Simulation summary

| Formula | Symmetry | Case | Theory | Remark | Result |
|---|---|---|---|---|---|
| an O vacancy near the interface of amorphous HfO2 on amorphous In3GaZn2O8 | - | 1.2 Å into the amorphous In3GaZn2O8 from interface 1, total charge +2, reaction: H in the O vacancy + H on a nearby anion → the vacancy + H2 | HSE06 | one path at one site in one model; the H2 is bound to the site; not checked against measurements | barrier for the forward reaction 2.57 eV |
| *MoOF → *MoO + *F over Mo(111) | - | - | RPBE//rev-vdW-DF2 | - | forward barrier Ea,fwd, referenced to the adsorbed reactant 0.15 eV |
| amorphous SiO2 with 4.1 OH per nm² | - | (cyclopentadienyl)tris(dimethylamido)hafnium adsorbed on a full inhibitor layer of trimethoxy(phenyl)silane (bound by SiPh(OMe)3 + H* → SiC8H11O2* + CH4O; 2.1 per nm²), less one molecule per cell,, 1.45 nm² cell, gas at 10 Pa | transition-state theory on ωB97M-V//r2SCAN+rVV10 | not checked against measurements; one patch of a glass that a learned potential made; the reference layer relaxed to a lower form; the slab has a lower form; with estimated vibrations | log10 of the fractional coverage of physisorbed or chemisorbed intact molecules in equilibrium with the gas at 250 °C, not counting reactions -4.6 |
| Si(111) with every top Si atom bearing a single H | - | etch step H2O2(g) → H2O (near the surface, with no covalent bond to it) + O (on its neighbour Si and the site's own Si), with the surface's Si-Si (the named bond) parted (the first reaction of H2O2 near the Si-Si back bond of (*Si)3SiH), 1.15 nm² cell | r2SCAN+rVV10 | a structure isn't fully relaxed | ZPVE correction to the activation barrier from the adsorbed state -0.05 eV; ΔZPE of the transition state relative to the separated reactants -0.02 eV |
| hydrogen-covered silicon (001)-2×1 surface with its in-plane lattice parameter changed by +3.0% | - | reaction C (second layer) + Si (top layer) → C (top layer) + Si (second layer) (direct exchange between the top two layers; the two bonded atoms swap places directly, with no adatom or vacancy to help), 2.51 nm² cell | HSE06-D3(BJ)//r2SCAN+rVV10 with a ωB97M-V cluster correction | not checked against measurements | energy change of the reaction -0.60 eV |
| single B dopant replacing a host atom 2.2 Å under the Ir(111) surface | - | B relaxes off the site | rev-vdW-DF2 | - | Δz of B from the topmost clean-surface atoms (positive outward) -1.22 Å; deviation of the boron atom from the regular lattice position 1.55 Å; B–Ir nearest-neighbour distance 2.04 Å; QTAIM charge of B 0.50 e; maximum atomic displacement d_max in the host 0.17 Å |
| C2/m β-Ga2O3 with 4.17% Mo-for-Ga substitution (1.6×10²¹ dopants per cm³) | - | periodic array of neutral dopants, site beside 6 O, at the undoped r2SCAN lattice, no spin-orbit coupling | r2SCAN | not checked against measurements; other states lie between the host-like edges | computed Δ(EC − EV) on doping for the host-like band edges 0.163 eV |
| α-phase AlF3(11-20) | - | reaction Al* + 3 F* + SiH4(g) → Al vacancy + AlHF2(g) + SiH3F(g) at a top Al atom (originally bonded to 5 F), 1.39 nm² cell | HSE06-D3(BJ)//r2SCAN+rVV10 | r2SCAN+rVV10 missed its lab check on which materials etch | overall reaction energy per atom removed 4.35 eV |
| copper | No. 225 | Cl_Cu + H_i defect complex, 108-site supercell, 3.11 Å apart, sharing 3 host neighbours, H beside 6 Cu | r2SCAN | not checked against measurements | binding energy Eb (positive values indicate an attractive interaction) 0.057 eV |
| Al | Fm-3m | free-standing 1.15 nm thick (111) film, 5 atomic layers, with 7.3 F atoms/nm² adsorbed in an ordered layer on the top face, 300 K, current along [1-21] | PBEsol on rescaled r2SCAN geometries | not checked against measurements | conductance per unit width in the ballistic limit (Fermi energy shifted by -0.2 eV) 15.4 G₀/nm; conductance per unit width in the ballistic limit (Fermi energy shifted by -0.1 eV) 16.3 G₀/nm; conductance per unit width in the ballistic limit (Fermi energy shifted by +0.1 eV) 17.4 G₀/nm; conductance per unit width in the ballistic limit (Fermi energy shifted by +0.2 eV) 17.7 G₀/nm |
| Cl substituting for Al at the Σ11 (113)[1-10] symmetric tilt grain boundary in L12 Al3Sc | - | 1.81 solute atoms per nm² | r2SCAN + Landauer transport | this method missed its lab check on pure metals' clean boundaries; may not be converged | ΔRA relative to the clean boundary -0.14 fΩ m²; specific resistance 1.59 fΩ m²; 1 − T̄ (T̄ = mean electron transmission probability) 47.7 %; G/A (Landauer) 0.2994 ×10¹⁵ S/m² |
| ZrO2:Si,Ce (6.25 and 6.25 cat%, respectively) in the monoclinic P21/c phase | - | stress-free, one quasi-random Zr28Si2Ce2O64 cell | HSE06 | the monoclinic phase is strongly distorted | direction-averaged clamped-strain static permittivity 19.5; lowest principal low-frequency permittivity at constant strain, electronic plus ionic 17.1; middle eigenvalue of the static dielectric tensor at fixed strain 19.5; maximum principal static dielectric constant, strain-clamped 21.9 |
| amorphous MoO3 with 4.1 OH/nm² (model of the native oxide on Mo) | - | reaction O-H* + MoO2Cl2 → O-MoO2Cl* + HCl at a full inhibitor layer of aniline (bound by aniline + OH* → C6H6N* + H2O; 2.7 per nm²), less one molecule per cell,, 1.46 nm² cell, gas at 10 Pa | transition-state theory on optB88-vdW//r2SCAN+rVV10 | not checked against measurements; a structure isn't fully relaxed; from a constrained structure, not a true saddle; one patch of a glass that a learned potential made; with estimated vibrations | log10 of the net turnover frequency in s⁻¹ at 250 °C, neglecting competing reactions 2.1; log10 of the net turnover frequency in s⁻¹ at 400 °C, neglecting competing reactions 1.6; log10 of the net turnover frequency in s⁻¹ at 550 °C, neglecting competing reactions 1.3 |
| RuF4 adsorbed on Ru/Si-terminated CsCl-type RuSi(110) | - | - | rev-vdW-DF2 | this method missed its lab check on binding energies | harmonic Gibbs free energy of adsorption at 10 Pa and 200 °C -2.25 eV; harmonic Gibbs free energy of adsorption at 10 Pa and 300 °C -1.94 eV; harmonic Gibbs free energy of adsorption at 10 Pa and 400 °C -1.64 eV |
| TaPt3 | P21/m | r2SCAN structure, axes a < b < c | PBEsol | - | ρλ product (constant mean free path, from the direction-averaged conductivity) 27.5 ×10⁻¹⁶ Ω m² |
| a-Al2O3 with a surface OH coverage of 7.2 per nm² | - | reaction Mo(CO)6 → Mo(CO)5* + CO at a full inhibitor layer of methanethiol (bound by MeSH + OH* → CH3S* + H2O; 4.5 per nm²), less one molecule per cell,, 1.11 nm² cell | optB88-vdW//r2SCAN+rVV10 | not checked against measurements; one patch of a glass that a learned potential made; the slab has a lower form | E(separated products) − E(separated reactants) 0.62 eV |